DFT results

Formula; Symmetry; Functional; Formation energy per atom [eV per atom]; measured
manganese nickel antimonide (Mn₄Ni₁₅Sb); P4/mmm; r²SCAN; -0.18; -
Ca7MgMo8O32; I-4; r2SCANh; -2.69; -
barium zirconium oxide (Ba₄Zr₃O₁₀); I4/mmm; r²SCAN; -3.51; -
Pd20Sb7; R-3; r2SCAN+rVV10; -0.45; -
Mn15SnO4F24; Cm; r2SCAN+U; -2.71; -
vanadium tungsten boride (VW₂B₄); Immm; r²SCAN; -0.53; -
FeAl8Si7O28; P1; r²SCAN; -3.00; -
Li-Cu compound Li₅Cu₇; C2/m; r²SCAN; 0.03; -
ordered SnTe₀.₂₅Se₀.₇₅; Pm; optB86b-vdW; -0.41; -
Hf-Al compound Hf₂Al; I4/mcm; r²SCAN; -0.31; -
cesium copper selenide (CsCu₄Se₃); P4/mmm; r²SCAN; -0.46; -
palladium selenide (PdSe); P6₃/mmc; r2SCAN+rVV10; -0.31; -
bismuth scandium niobium oxide (Bi₁₅ScNb₁₆O₆₄); P1; r²SCAN; -2.35; -
CaO₁₂S₃Ti; R3c; r²SCAN; -2.06; -
CrZr2O6; P-1; r2SCAN+U+rVV10; -3.09; -
yttrium carbide (Y₄C₃); I4̄3d; r²SCAN; -0.39; -
C₂N₂S; Cmce; r2SCAN+rVV10; 0.66; -
YPaRe4; P-3m1; r²SCAN; -0.20; -
thallium indium sulfide (Tl₃InS₂); P3m1; r2SCAN+rVV10; -0.39; -
1T-CrTe₂; -; r2SCAN+D3; -0.40; -
silver hafnium zirconium oxide (AgHf₁₄ZrO₃₂); P1; PBE0; -3.35; -
Co-Pt compound Co₈Pt; I4/mmm; r2SCAN+rVV10; -0.02; -
PtSnTe; P213; r²SCAN; -0.55; -
cubic F₂Sr; Fm3̄m; r²SCAN; -4.24; formation enthalpy -289 kcal/mol (298 K)